Simulation summary

| Formula | Symmetry | Case | Theory | Remark | Result |
|---|---|---|---|---|---|
| Ti5Mo4Co | P4/mmm | - | PBEsol | - | density of states within about 0.2 eV of the Fermi energy 1.311 states/eV per atom; spin polarisation near the Fermi level -1.72 %; largest atomic spin magnetic moment 0.517 Bohr magnetons |
| tetragonal plutonium platinum silicide (PuPt2Si2) | P4/nmm, #129 | - | PBEsol+SOC | not the ground state | density of states within about 0.2 eV of the Fermi energy 1.650 states/eV per atom; largest atomic spin magnetic moment 4.576 Bohr magnetons; maximum magnitude of the site-projected orbital moment 2.939 Bohr magnetons |
| AuGa | P21/m | on the lattice of AuAl | HISS | - | density of states within about 0.2 eV of the Fermi energy 0.216 states/eV per atom |
| cubic potassium chloride (KCl2) | Fm-3m, #225 | - | LDA | - | density of states within about 0.2 eV of the Fermi energy 2.352 states/eV per atom; Fermi velocity averaged over the Fermi surface 1.795 10⁵ m/s |
| Ca2Ir4ZnSi3 | P-4m2 | on the lattice of Ca2Ir4ZnGe3 | TM | - | density of states within about 0.2 eV of the Fermi energy 0.343 states/eV per atom |
| delta-TaN | Fm-3m | - | r2SCAN | - | density of states within about 0.2 eV of the Fermi energy 0.399 states/eV per atom; Fermi velocity averaged over the Fermi surface 10.17 10⁵ m/s |
| cubic intermetallic VNi | Pm-3m, #221 | - | PBEsol | - | density of states within about 0.2 eV of the Fermi energy 1.696 states/eV per atom; Fermi velocity averaged over the Fermi surface 2.627 10⁵ m/s; spin polarisation near the Fermi level 6.54 %; largest atomic spin magnetic moment 0.720 Bohr magnetons |
| tetragonal intermetallic WCo2Ni | P4/mmm, #123 | - | r2SCAN+rVV10 | doubtful: the average over energy may be far from the value at the Fermi level itself, and can even change the other way | density of states within about 0.2 eV of the Fermi energy 0.513 states/eV per atom |
| Nb2Sn | P63/mmc | - | HSE06 | - | density of states within about 0.2 eV of the Fermi energy 0.715 states/eV per atom |
| FeB-type titanium monosilicide | - | applied [010]–[001] shear of +4.5% | PBEsol | - | density of states within about 0.2 eV of the Fermi energy 0.305 states/eV per atom; energy difference ΔE with respect to the unstrained lattice 9.068 meV per atom; shear stress component 4.421 GPa |
| orthorhombic intermetallic TaRuCoNi | Pmmm, #47 | - | HSE06 | - | density of states within about 0.2 eV of the Fermi energy 0.286 states/eV per atom; spin polarisation near the Fermi level -39.55 %; largest atomic spin magnetic moment 1.791 Bohr magnetons |
| cubic intermetallic YbPt | Pm-3m, #221 | (111) plane strained biaxially by -1.2% | r2SCAN | doubtful: the average over energy may be far from the value at the Fermi level itself, and can even change the other way | density of states within about 0.2 eV of the Fermi energy 9.075 states/eV per atom |
| Ag2CuIn2 | C2/m | - | r2SCAN | - | density of states within about 0.2 eV of the Fermi energy 0.280 states/eV per atom |
| monoclinic intermetallic Fe2CoPd3 | P2/m, #10 | - | HSE06 | - | density of states within about 0.2 eV of the Fermi energy 0.409 states/eV per atom; spin polarisation near the Fermi level -55.88 %; largest atomic spin magnetic moment 3.538 Bohr magnetons |
| orthorhombic yttrium lead silicide (Y2PbSi) | Amm2, #38 | same cell size and shape as Y2SiGe | MS1 | - | density of states within about 0.2 eV of the Fermi energy 0.425 states/eV per atom; Fermi velocity averaged over the Fermi surface 5.190 10⁵ m/s |
| IrSn2 | Fm-3m | +1.5% biaxial strain in the (110) plane, other dimensions held | r2SCAN | - | density of states within about 0.2 eV of the Fermi energy 0.429 states/eV per atom; Fermi velocity averaged over the Fermi surface 7.697 10⁵ m/s; energy difference ΔE with respect to the unstrained lattice 7.854 meV per atom; average in-plane stress (tensile positive) 3.867 GPa |
| Ta3VCo2 | Fmm2 | - | optB88-vdW | - | density of states within about 0.2 eV of the Fermi energy 0.924 states/eV per atom |
| orthorhombic intermetallic Au3Ag4 | Immm, #71 | [100] axis strained uniaxially by +1.5% | PBEsol | - | density of states within about 0.2 eV of the Fermi energy 0.256 states/eV per atom; energy difference ΔE with respect to the unstrained lattice 0.770 meV per atom; uniaxial normal stress (compression negative) 1.134 GPa |
| tetragonal lanthanum ruthenium cobalt silicide (LaRuCoSi2) | I-4m2, #119 | - | AM05 | - | density of states within about 0.2 eV of the Fermi energy 0.534 states/eV per atom |
| hexagonal intermetallic CdAg3 | P6_3/mmc, #194 | same cell size and shape as PdAg3 | PBEsol | - | density of states within about 0.2 eV of the Fermi energy 0.240 states/eV per atom |
| monoclinic intermetallic Mg3Pt2Ga4 | C2/m, #12 | - | TPSS | - | density of states within about 0.2 eV of the Fermi energy 0.271 states/eV per atom |
| orthorhombic ordered Nb0.25Ta0.75B | Pmm2, #25 | - | r2SCAN+rVV10 | - | density of states within about 0.2 eV of the Fermi energy 0.201 states/eV per atom |
| monoclinic ruthenium platinum palladium silicide (RuPt2PdSi4) | Pm, #6 | - | r2SCAN | - | density of states within about 0.2 eV of the Fermi energy 0.242 states/eV per atom |
| tetragonal intermetallic Os4Rh5 | I4/mmm, #139 | - | AM05 | - | density of states within about 0.2 eV of the Fermi energy 0.825 states/eV per atom |